DFT results

Task: estimate the MS2 result for Ti2Zr2ZnCdCa2O12 (space group P42, tetragonal) (substrate: Si(001)).
Answer: strain at the best simple match to Si(001) 0.6 %, strain at the best match to Si(001) that keeps its symmetry 0.6 %, strain at the best simple match to Si(001) that keeps its symmetry 0.6 % and smallest cell that fits Si(001) within 2% 59 Å²